Computed values

## SrRhAs2 in Cmcm, orthorhombic
r2SCAN meta-GGA results
principal component of the electric field gradient at the strontium site: -0.83 ×10²¹ V/m²
(V_xx − V_yy)/V_zz at the Sr site: 0.31
Sr quadrupolar coupling constant C_Q (absolute value): 6.09 MHz
highest-frequency Sr NQR line: 1.01 MHz
principal component of the electric field gradient at the rhodium site: -4.59 ×10²¹ V/m²
(V_xx − V_yy)/V_zz at the Rh site: 0.51

## C16H12MnN8 in C2/c, monoclinic
r2SCAN+rVV10 results
principal component of the electric field gradient at the manganese site: 1.21 ×10²¹ V/m²
(V_xx − V_yy)/V_zz at the Mn site: 0.43
Mn quadrupolar coupling constant C_Q (absolute value): 9.65 MHz
highest-frequency Mn NQR line: 2.80 MHz

## CaAg4F7 in P-1, triclinic
r2SCAN meta-GGA results
principal component of the electric field gradient at the calcium site: -1.91 ×10²¹ V/m²
(V_xx − V_yy)/V_zz at the Ca site: 0.74
Ca quadrupolar coupling constant C_Q (absolute value): 1.89 MHz
highest-frequency Ca NQR line: 0.381 MHz

## langasite-type La3Ga5HfO14
r2SCAN meta-GGA results
principal component of the electric field gradient at the lanthanum site: -8.70 ×10²¹ V/m²
(V_xx − V_yy)/V_zz at the La site: 0.55
La quadrupolar coupling constant C_Q (absolute value): 43.3 MHz
highest-frequency La NQR line: 9.00 MHz
principal component of the electric field gradient at the hafnium site: -14.2 ×10²¹ V/m²
(V_xx − V_yy)/V_zz at the Hf site: 0.00

## Dy3BeCrS7 in P6_3, hexagonal
r2SCAN meta-GGA results
principal component of the electric field gradient at the beryllium site: 0.111 ×10²¹ V/m²
(V_xx − V_yy)/V_zz at the Be site: 0.00
Be quadrupolar coupling constant C_Q (absolute value): 0.142 MHz
highest-frequency Be NQR line: 0.071 MHz
principal component of the electric field gradient at the chromium site: -1.07 ×10²¹ V/m²
(V_xx − V_yy)/V_zz at the Cr site: 0.00

## La2Ni4GaSb3 in P-4m2, tetragonal
r2SCAN meta-GGA results
principal component of the electric field gradient at the lanthanum site: -3.47 ×10²¹ V/m²
(V_xx − V_yy)/V_zz at the La site: 0.72
La quadrupolar coupling constant C_Q (absolute value): 17.3 MHz
highest-frequency La NQR line: 3.50 MHz
principal component of the electric field gradient at the gallium site: -7.08 ×10²¹ V/m²
(V_xx − V_yy)/V_zz at the Ga site: 0.00

## Sr5InAl8 in R-3m, rhombohedral
r2SCAN meta-GGA results
principal component of the electric field gradient at the indium site: 2.38 ×10²¹ V/m²
(V_xx − V_yy)/V_zz at the In site: 0.00
In quadrupolar coupling constant C_Q (absolute value): 44.4 MHz
highest-frequency In NQR line: 7.39 MHz

## cubic ZnIn2S4 in Fd-3m, cubic
r2SCAN meta-GGA results
principal component of the electric field gradient at the zinc site: 0.00 ×10²¹ V/m²
principal component of the electric field gradient at the indium site: 0.097 ×10²¹ V/m²
(V_xx − V_yy)/V_zz at the In site: 0.00
In quadrupolar coupling constant C_Q (absolute value): 1.82 MHz
highest-frequency In NQR line: 0.303 MHz
principal component of the electric field gradient at the sulfur site: 4.12 ×10²¹ V/m²

## Ta6AlSn in Pm-3, cubic
r2SCAN meta-GGA results
principal component of the electric field gradient at the tantalum site: -11.0 ×10²¹ V/m²
(V_xx − V_yy)/V_zz at the Ta site: 0.70
Ta quadrupolar coupling constant C_Q (absolute value): 841 MHz
highest-frequency Ta NQR line: 171 MHz
principal component of the electric field gradient at the aluminum site: 0.00 ×10²¹ V/m²
principal component of the electric field gradient at the tin site: 0.00 ×10²¹ V/m²

## Sc2ZrInO in P4/mmm, tetragonal
r2SCAN meta-GGA results
principal component of the electric field gradient at the scandium site: 3.32 ×10²¹ V/m²
(V_xx − V_yy)/V_zz at the Sc site: 0.63
Sc quadrupolar coupling constant C_Q (absolute value): 17.7 MHz
highest-frequency Sc NQR line: 3.63 MHz
principal component of the electric field gradient at the zirconium site: -1.16 ×10²¹ V/m²
(V_xx − V_yy)/V_zz at the Zr site: 0.00

## Cu5Zn in Cmmm, orthorhombic
r2SCAN meta-GGA results
principal component of the electric field gradient at the zinc site: -0.03 ×10²¹ V/m²

## Bi2GeO5 in C2/c, monoclinic
r2SCAN meta-GGA results
principal component of the electric field gradient at the germanium site: -1.83 ×10²¹ V/m²
(V_xx − V_yy)/V_zz at the Ge site: 0.52
Ge quadrupolar coupling constant C_Q (absolute value): 8.68 MHz
highest-frequency Ge NQR line: 1.41 MHz

## HfAuGa in P-6m2, hexagonal
r2SCAN meta-GGA results
principal component of the electric field gradient at the gallium site: 7.02 ×10²¹ V/m²
(V_xx − V_yy)/V_zz at the Ga site: 0.00
Ga quadrupolar coupling constant C_Q (absolute value): 29.0 MHz
highest-frequency Ga NQR line: 14.5 MHz

## ScZr2TiBi2 in I4mm, tetragonal
r2SCAN meta-GGA results
principal component of the electric field gradient at the scandium site: -3.51 ×10²¹ V/m²
(V_xx − V_yy)/V_zz at the Sc site: 0.06
Sc quadrupolar coupling constant C_Q (absolute value): 18.7 MHz
highest-frequency Sc NQR line: 4.00 MHz
principal component of the electric field gradient at the zirconium site: -6.73 ×10²¹ V/m²
(V_xx − V_yy)/V_zz at the Zr site: 0.31

## Pd9InBi2 in P4/mmm, tetragonal
r2SCAN meta-GGA results
principal component of the electric field gradient at the indium site: 0.00 ×10²¹ V/m²
principal component of the electric field gradient at the bismuth site: 4.11 ×10²¹ V/m²
(V_xx − V_yy)/V_zz at the Bi site: 0.00
Bi quadrupolar coupling constant C_Q (absolute value): 41.9 MHz
highest-frequency Bi NQR line: 6.98 MHz

## C6H14N2O2Si in P-1, triclinic
r2SCAN+rVV10 results
principal component of the electric field gradient at the silicon site: -4.38 ×10²¹ V/m²
(V_xx − V_yy)/V_zz at the Si site: 0.86

## BiAtBr4 in C2/c, monoclinic
r2SCAN+rVV10 results
principal component of the electric field gradient at the bismuth site: 7.38 ×10²¹ V/m²
(V_xx − V_yy)/V_zz at the Bi site: 0.07
Bi quadrupolar coupling constant C_Q (absolute value): 75.3 MHz
highest-frequency Bi NQR line: 12.6 MHz
principal component of the electric field gradient at the astatine site: 373 ×10²¹ V/m²
(V_xx − V_yy)/V_zz at the At site: 0.01

## Ca2LaGa3 in Cmmm, orthorhombic
r2SCAN meta-GGA results
principal component of the electric field gradient at the lanthanum site: -2.81 ×10²¹ V/m²
(V_xx − V_yy)/V_zz at the La site: 0.48
La quadrupolar coupling constant C_Q (absolute value): 14.0 MHz
highest-frequency La NQR line: 2.92 MHz

## La2GeO4(CO3) in P-1, triclinic
r2SCAN meta-GGA results
principal component of the electric field gradient at the germanium site: 4.45 ×10²¹ V/m²
(V_xx − V_yy)/V_zz at the Ge site: 0.88
Ge quadrupolar coupling constant C_Q (absolute value): 21.1 MHz
highest-frequency Ge NQR line: 3.29 MHz
principal component of the electric field gradient at the carbon site: 3.05 ×10²¹ V/m²
(V_xx − V_yy)/V_zz at the C site: 0.14

## LiSrMnCl6 in C2, monoclinic
r2SCAN+U+rVV10 results
principal component of the electric field gradient at the lithium site: 0.07 ×10²¹ V/m²
(V_xx − V_yy)/V_zz at the Li site: 0.49
Li quadrupolar coupling constant C_Q (absolute value): 0.067 MHz
highest-frequency Li NQR line: 0.035 MHz
principal component of the electric field gradient at the strontium site: -2.60 ×10²¹ V/m²
(V_xx − V_yy)/V_zz at the Sr site: 0.54

## CaNiAuSi2 in I-4m2, tetragonal
r2SCAN meta-GGA results
principal component of the electric field gradient at the calcium site: -0.11 ×10²¹ V/m²
(V_xx − V_yy)/V_zz at the Ca site: 0.00
Ca quadrupolar coupling constant C_Q (absolute value): 0.104 MHz
highest-frequency Ca NQR line: 0.022 MHz
principal component of the electric field gradient at the nickel site: 0.17 ×10²¹ V/m²
(V_xx − V_yy)/V_zz at the Ni site: 0.00

## Mg4In3Bi2 in P-1
r2SCAN+rVV10 results
principal component of the electric field gradient at the bismuth site: 17.0 ×10²¹ V/m²
(V_xx − V_yy)/V_zz at the Bi site: 0.38
Bi quadrupolar coupling constant C_Q (absolute value): 173 MHz
highest-frequency Bi NQR line: 28.5 MHz

## V5Zn in Cmmm
r2SCAN meta-GGA results
principal component of the electric field gradient at the zinc site: -5.34 ×10²¹ V/m²
(V_xx − V_yy)/V_zz at the Zn site: 0.70
Zn quadrupolar coupling constant C_Q (absolute value): 15.8 MHz
highest-frequency Zn NQR line: 4.38 MHz

## La6CuAg5 in Cmmm, orthorhombic
r2SCAN meta-GGA results
principal component of the electric field gradient at the copper site: -0.40 ×10²¹ V/m²
(V_xx − V_yy)/V_zz at the Cu site: 0.23
Cu quadrupolar coupling constant C_Q (absolute value): 2.13 MHz
highest-frequency Cu NQR line: 1.08 MHz

## K2Hg3Si2S8 in C2, monoclinic
r2SCAN+rVV10 results
principal component of the electric field gradient at the potassium site: -0.47 ×10²¹ V/m²
(V_xx − V_yy)/V_zz at the K site: 0.74
K quadrupolar coupling constant C_Q (absolute value): 0.692 MHz
highest-frequency K NQR line: 0.376 MHz
principal component of the electric field gradient at the silicon site: 1.43 ×10²¹ V/m²
(V_xx − V_yy)/V_zz at the Si site: 0.99

## RbAgBiBr6 in C2, monoclinic
r2SCAN+rVV10 results
principal component of the electric field gradient at the bismuth site: 14.9 ×10²¹ V/m²
(V_xx − V_yy)/V_zz at the Bi site: 0.50
Bi quadrupolar coupling constant C_Q (absolute value): 152 MHz
highest-frequency Bi NQR line: 24.9 MHz

## Ca2IrSi in R3m, rhombohedral
r2SCAN+rVV10 results
principal component of the electric field gradient at the silicon site: 5.51 ×10²¹ V/m²
(V_xx − V_yy)/V_zz at the Si site: 0.00

## HgBe2Br6 in C2/c, monoclinic
r2SCAN+rVV10 results
principal component of the electric field gradient at the beryllium site: -0.125 ×10²¹ V/m²
(V_xx − V_yy)/V_zz at the Be site: 0.93
Be quadrupolar coupling constant C_Q (absolute value): 0.159 MHz
highest-frequency Be NQR line: 0.090 MHz

## Ti2Ni2SnSb in I-42d, tetragonal
r2SCAN meta-GGA results
principal component of the electric field gradient at the titanium site: 0.74 ×10²¹ V/m²
(V_xx − V_yy)/V_zz at the Ti site: 0.95
Ti quadrupolar coupling constant C_Q (absolute value): 4.39 MHz
highest-frequency Ti NQR line: 0.850 MHz
principal component of the electric field gradient at the nickel site: 0.91 ×10²¹ V/m²
(V_xx − V_yy)/V_zz at the Ni site: 0.91

## EuCrPoO6 in P-31c
r2SCAN meta-GGA results
principal component of the electric field gradient at the chromium site: 0.79 ×10²¹ V/m²
(V_xx − V_yy)/V_zz at the Cr site: 0.19
Cr quadrupolar coupling constant C_Q (absolute value): 2.86 MHz
highest-frequency Cr NQR line: 1.44 MHz
principal component of the electric field gradient at the polonium site: 11.2 ×10²¹ V/m²
(V_xx − V_yy)/V_zz at the Po site: 0.67

## BaSrMgSe3 in Pnma, orthorhombic
r2SCAN+rVV10 results
principal component of the electric field gradient at the barium site: -6.14 ×10²¹ V/m²
(V_xx − V_yy)/V_zz at the Ba site: 0.63
Ba quadrupolar coupling constant C_Q (absolute value): 35.0 MHz
highest-frequency Ba NQR line: 18.6 MHz
principal component of the electric field gradient at the strontium site: -2.05 ×10²¹ V/m²
(V_xx − V_yy)/V_zz at the Sr site: 0.48

## Ti3SnO in Cmcm, orthorhombic
r2SCAN meta-GGA results
principal component of the electric field gradient at the tin site: 18.9 ×10²¹ V/m²
(V_xx − V_yy)/V_zz at the Sn site: 0.26
principal component of the electric field gradient at the oxygen site: -1.36 ×10²¹ V/m²
(V_xx − V_yy)/V_zz at the O site: 0.38
O quadrupolar coupling constant C_Q (absolute value): 0.841 MHz
highest-frequency O NQR line: 0.246 MHz